Formula	System	Theory	Remark	Result
a-Si3N4 with 4.3 NH2/nm² and 4.3 NH/nm²	RuO4 adsorbed on a full inhibitor layer of methanesulfonic acid (bound by MeSO3H + NH2* → CH3SO3* + NH3; 3.4 per nm²), less one molecule per cell,, cell footprint 1.16 nm²	transition-state theory on HSE06-D3(BJ)//r2SCAN+rVV10	not checked against measurements; one patch of a glass that a learned potential made; the slab has a lower form; with estimated vibrations	activation energy of non-dissociative desorption at 250 °C (Arrhenius) 0.55 eV; log10 of the molecular desorption rate constant in s⁻¹ at 150 °C 8.8; log10 of the molecular desorption rate constant in s⁻¹ at 250 °C 10.1; log10 of the molecular desorption rate constant in s⁻¹ at 350 °C 10.9
gas-phase dissociative electron attachment e⁻ + SiEtF3 → SiEtF2⁻ + F	-	CCSD(T)//ωB97X-D3(BJ)	not checked against measurements	thermodynamic threshold energy at 0 K 5.46 eV
deposition of solid Mo from gaseous Mo(C6H6)2 and CH3OH by Mo(C6H6)2 + 9 CH3OH → Mo + 9 CO + 12 CH4, with all other species gaseous	-	ωB97M-V with measured sublimation enthalpies	this method missed its lab check	ΔH(298 K) of reaction -4.43 eV
amorphous phase of SiO2	one Kr atom, passing through a ring of 7 Si and 7 O at one periodic cell's bottleneck, centred 2.19 Å from the nearest atom of the undisturbed structure, closest contact 2.63 Å between Kr of the gas and O of the glass	transition-state theory on r2SCAN+rVV10	not checked against measurements; a learned potential made the glass; may hold only below about 10^5 Pa; uncertain by an order of magnitude or more	decadic logarithm of the gas permeability coefficient in mol·m⁻¹·s⁻¹·Pa⁻¹ for that cell at infinite dilution and 25 °C -43.5